| formula | space group | theory | real part of the dielectric constant at a wavelength of 633 nm | imaginary part of the dielectric constant at a wavelength of 633 nm |
|---|---|---|---|---|
| Ba2Au3Sn4Ge | P-4m2 | r2SCAN | -1.3 | 18 |
| Hf2Al6Ge | C2/m | r2SCAN | -2.4 | 32 |
| LaCoRuSi2 | I-4m2 | r2SCAN | 3.5 | 17 |
| RhGa | P213 | r2SCAN | -3.9 | 25 |